Computed values

compound, space group, experimental value, method, remark, result
Mg2MnSc2S6, C2/m, -, HSE06, -, electronic permittivity 5.88; refractive index 2.43; birefringence 0.152; reflectance below the gap 0.173; electronic polarisability 31.6 Å³ per formula unit
Cs3GeF7, P4/mbm, -, r2SCAN, -, electronic permittivity 2.20; ionic permittivity 5.84; refractive index 1.48; birefringence 0.007; reflectance below the gap 0.038; electronic polarisability 14.9 Å³ per formula unit
CaS3O10, P21/c, -, HSE06, -, electronic permittivity 2.33; refractive index 1.53; birefringence 0.018; reflectance below the gap 0.043; electronic polarisability 14.1 Å³ per formula unit
monoclinic VF3·2H2O, P2_1/c, -, r2SCAN+U+rVV10 and HSE06, -, electronic permittivity 2.30; ionic permittivity 2.91; refractive index 1.52; birefringence 0.052; reflectance below the gap 0.042; electronic polarisability 6.49 Å³ per formula unit
NaInSe2, R-3m, -, HSE06, -, electronic permittivity 6.39; refractive index 2.53; birefringence 0.390; reflectance below the gap 0.187; electronic polarisability 14.8 Å³ per formula unit
triclinic Hf2ON2, P1, -, r2SCAN, -, electronic permittivity 6.46; ionic permittivity 17.8; refractive index 2.54; birefringence 0.040; reflectance below the gap 0.190; electronic polarisability 9.78 Å³ per formula unit
Sr3LaNb3O12, R3, -, r2SCAN, -, electronic permittivity 4.52; ionic permittivity 46.9; refractive index 2.13; birefringence 0.184; reflectance below the gap 0.130; electronic polarisability 32.7 Å³ per formula unit
monoclinic BaSr4O5, C2/m, -, HSE06, -, electronic permittivity 3.44; refractive index 1.86; birefringence 0.002; reflectance below the gap 0.090; electronic polarisability 19.3 Å³ per formula unit
monoclinic MgTiO(BO3), P2_1/c, -, r2SCAN+U and HSE06, -, electronic permittivity 3.36; ionic permittivity 8.01; refractive index 1.83; birefringence 0.056; reflectance below the gap 0.086; electronic polarisability 7.29 Å³ per formula unit
KNbO3, P4mm, "KNbO3 (Amm2): electronic permittivity 4.5 (single crystal, at 1060 nm, square of refractive index at 1.06 um), refractive index 2.2 (single crystal, at 633 nm), size of the birefringence 0.1478 (single crystal)", HSE06, -, electronic permittivity 4.68; refractive index 2.16; birefringence 0.175; reflectance below the gap 0.135; electronic polarisability 8.53 Å³ per formula unit
Li3Nb4O12, P1, -, r2SCAN and HSE06, -, electronic permittivity 4.76; ionic permittivity 34.4; refractive index 2.18; birefringence 0.110; reflectance below the gap 0.138; electronic polarisability 28.6 Å³ per formula unit
CaY2Se2S2, P2/m, -, HSE06, -, electronic permittivity 5.23; refractive index 2.29; birefringence 0.178; reflectance below the gap 0.153; electronic polarisability 26.1 Å³ per formula unit
LaBi5O9, Cm, -, HSE06, -, electronic permittivity 5.66; refractive index 2.38; birefringence 0.069; reflectance below the gap 0.167; electronic polarisability 35.8 Å³ per formula unit
CaGaTaO5, C2/c, -, r2SCAN, -, electronic permittivity 3.89; ionic permittivity 26.5; refractive index 1.97; birefringence 0.048; reflectance below the gap 0.107; electronic polarisability 12.1 Å³ per formula unit
tetragonal Sr2YFe3O8, P4/mmm, -, r2SCAN+U and HSE06, -, electronic permittivity 4.66; ionic permittivity 16.6; refractive index 2.16; birefringence 0.041; reflectance below the gap 0.135; electronic polarisability 22.9 Å³ per formula unit
monoclinic Ag2As2O7, C2/m, -, r2SCAN and HSE06, has imaginary modes, electronic permittivity 4.90; refractive index 2.21; birefringence 0.764; reflectance below the gap 0.143; electronic polarisability 20.7 Å³ per formula unit; highest polar longitudinal frequency 983 cm-1
hexagonal Pb2(BO3)F, P6_3/m, -, r2SCAN, -, electronic permittivity 3.95; ionic permittivity 14.6; refractive index 1.99; birefringence 0.116; reflectance below the gap 0.109; electronic polarisability 13.3 Å³ per formula unit
monoclinic Ag2SnF7, C2/c, -, HSE06, -, electronic permittivity 5.39; refractive index 2.32; birefringence 1.711; reflectance below the gap 0.158; electronic polarisability 19.1 Å³ per formula unit
hexagonal La3(TeO6)(BO3), P6_3, -, r2SCAN, -, electronic permittivity 3.80; ionic permittivity 9.88; refractive index 1.95; birefringence 0.011; reflectance below the gap 0.103; electronic polarisability 22.6 Å³ per formula unit
cubic Ba2BiFeO6, Fm-3m, -, r2SCAN+U and HSE06, -, electronic permittivity 5.70; ionic permittivity 21.6; refractive index 2.39; birefringence 0.000; reflectance below the gap 0.168; electronic polarisability 20.6 Å³ per formula unit
orthorhombic LiSiB6, Cmce, -, r2SCAN, -, electronic permittivity 7.86; ionic permittivity 3.15; refractive index 2.80; birefringence 0.065; reflectance below the gap 0.225; electronic polarisability 11.7 Å³ per formula unit
trigonal Al4Cr2O9, P-3c1, -, r2SCAN+U and HSE06, -, electronic permittivity 3.72; ionic permittivity 6.42; refractive index 1.93; birefringence 0.005; reflectance below the gap 0.101; electronic polarisability 15.2 Å³ per formula unit
tetragonal Ag2VF6, P4_2/mnm, -, HSE06, -, electronic permittivity 2.68; refractive index 1.64; birefringence 0.006; reflectance below the gap 0.058; electronic polarisability 11.6 Å³ per formula unit
orthorhombic CaSiN2, -, -, r2SCAN, -, electronic permittivity 4.62; ionic permittivity 10.1; refractive index 2.15; birefringence 0.016; reflectance below the gap 0.133; electronic polarisability 6.30 Å³ per formula unit
monoclinic Cu2ZnSiTe2Se2, C2, -, HSE06, -, electronic permittivity 8.33; refractive index 2.89; birefringence 0.105; reflectance below the gap 0.236; electronic polarisability 32.2 Å³ per formula unit
orthorhombic AgGaO2, Pna2_1, -, r2SCAN, -, electronic permittivity 4.77; ionic permittivity 5.66; refractive index 2.18; birefringence 0.039; reflectance below the gap 0.138; electronic polarisability 7.25 Å³ per formula unit
trigonal Cs4Au6S5, P31m, -, r2SCAN and r2SCAN+rVV10, -, electronic permittivity 4.40; ionic permittivity 2.36; refractive index 2.10; birefringence 0.236; reflectance below the gap 0.125; electronic polarisability 59.9 Å³ per formula unit
Sm2OS2, P21/c, -, r2SCAN, -, electronic permittivity 5.86; ionic permittivity 10.7; refractive index 2.42; birefringence 0.089; reflectance below the gap 0.173; electronic polarisability 15.2 Å³ per formula unit
K2MnF4, I4/mmm, "size of the birefringence 0.0042 (at 632.8 nm, 300 K)", HSE06, -, electronic permittivity 2.02; refractive index 1.42; birefringence 0.007; reflectance below the gap 0.030; electronic polarisability 6.97 Å³ per formula unit
trigonal CaMn2Sb2, P-3m1, -, HSE06, -, electronic permittivity 9.85; refractive index 3.14; birefringence 0.053; reflectance below the gap 0.267; electronic polarisability 23.1 Å³ per formula unit
trigonal BiPtSbO6, P-31c, -, r2SCAN, -, electronic permittivity 5.95; ionic permittivity 14.8; refractive index 2.44; birefringence 0.133; reflectance below the gap 0.175; electronic polarisability 17.9 Å³ per formula unit
triclinic CaVF6, P-1, -, r2SCAN+U and HSE06, -, electronic permittivity 2.16; ionic permittivity 4.09; refractive index 1.47; birefringence 0.013; reflectance below the gap 0.036; electronic polarisability 8.01 Å³ per formula unit